Calculated properties

Within r2SCAN, N on C's site with added H near the interface of nitrided SiO2 on the polar faces of 4H-SiC (1.4 Å from interface 1 into the 4H-SiC, Si-face (0001) 4H-SiC in contact with nitrided SiO2) (remark: one site in one model; one charge is only metastable; its depth differs with its charge; the same calculation in HSE06 missed its lab check) is found to have a (+2/+1) charge transition level above the VBM of 4H-SiC of 2.67 eV.